Computed values

| crystal | space group | system | method | remark | result |
|---|---|---|---|---|---|
| Li2SiWO6 | R-3 | R-3 order with 0% unlike pairs | r2SCAN meta-GGA | - | energy relative to the R3 ordering 185.8 meV/atom |
| Rb2NiBr5 | I4mm | - | r2SCAN meta-GGA | - | magnetic moment per atom 0.1 μ_B/atom |
| Ru4NiSi5 | C2/m | - | SevenNet-l3i5 (machine-learned potential) | - | compression modulus 286 GPa |
| Ti5Mo3 | P4/mmm | - | r2SCAN meta-GGA | - | cell volume per atom 16 Å³ per atom |
| ZrPt7 | Fm-3m | -1.5% uniaxial strain along [111] | MACE-MPA-0 (machine-learned potential) | - | cell volume per atom 16 Å³ per atom |
| Sn2CoNi9 | P4/mmm | - | DFT (PBEsol) | - | D(E) averaged from about 0.4 eV below to about 0.4 eV above EF 1.015 states/eV per atom; electron spin polarization in an energy window around EF -44.96 %; largest on-site spin moment 1.876 μB |
| Ni12AlP3 | P4/mmm | - | r²SCAN+rVV10 | - | ΔEf -0.3 eV atom⁻¹ |
| inverse Heusler Ti2FeGa | - | - | BLYP | doubtful: it includes the strain energy of another functional's geometry | ΔEf -0.1 eV atom⁻¹ |
| In4NPAs2 | P3m1 | - | DFT (PBEsol) | - | D(E) averaged from about 0.2 eV below to about 0.2 eV above EF 0.107 states/eV per atom |
| α-Sr2CrO4 | I4/mmm | - | DFT-LDA | - | D(E) averaged from about 0.2 eV below to about 0.2 eV above EF 0.394 states/eV per atom; electron spin polarization in an energy window around EF 87.95 %; largest on-site spin moment 1.626 μB |
| IrAl5 | P4/mmm | - | PET-OMat-S (machine-learned potential) | - | ΔEf -0.3 eV atom⁻¹ |
| NaCa2AlSe4 | I-42m | - | DFT (PBEsol) | - | theoretical direct gap Eg,dir 2.442 eV |
| IrPt2PdSi4 | Pm | - | DFT (PBEsol) | - | cell volume per atom 15 Å³ per atom |
| HfAuGa | P-62m | - | AM05 | - | D(E) averaged from about 0.2 eV below to about 0.2 eV above EF 0.579 states/eV per atom |
| Ga4Al3As7 | C2 | C2 order with 62% unlike pairs | GFN1-xTB (tight binding) | - | Hill shear modulus 29.00 GPa; Young's modulus E in the Hill approximation 75.10 GPa; VRH Poisson's ratio 0.295; calculated Vickers hardness (empirical relation) 4.379 GPa; isotropic aggregate VP 4.673 km s⁻¹; transverse acoustic velocity vT in polycrystalline form 2.520 km s⁻¹ |
| ZnNbF6 | Fm-3m | -1.5% biaxial strain in the (001) plane, other dimensions held | TM | - | theoretical energy band gap 0.0 eV |
| NbV5 | P-3m1 | - | MACE-MPA-0 (machine-learned potential) | - | compression modulus 173 GPa |
| SrPdCuZn | R3m | on the lattice of SrNiCuZn | HSE12s | - | D(E) averaged from about 0.2 eV below to about 0.2 eV above EF 0.343 states/eV per atom; mean Fermi velocity ⟨vF⟩ 7.593 10⁵ m/s |
| Rb3K2CuAsP | R-3m | R-3m order with 0% unlike pairs | DFT (PBEsol) | - | ΔEf -0.3 eV atom⁻¹ |
| CdPb3S3Se | Pmmm | - | DFT (PBEsol) | - | cell volume per atom 25 Å³ per atom |
| RhCu5 | P-3m1 | - | TM | doubtful: it includes the strain energy of another functional's geometry | ΔEf 0.0 eV atom⁻¹ |
| WAs | Pnma | on the lattice of WP | r2SCAN meta-GGA | - | average nearest-neighbor distance 2.473 Å; average As-site bond length (8 nearest neighbors) 2.573 Å |
| C3Cl3N3 | C2/c | - | HSE06+D3(BJ) | - | theoretical energy band gap 5.3 eV |
| LaFePdSb2 | P4/nmm | - | r2SCAN meta-GGA | - | D(E) averaged from about 0.2 eV below to about 0.2 eV above EF 0.739 states/eV per atom |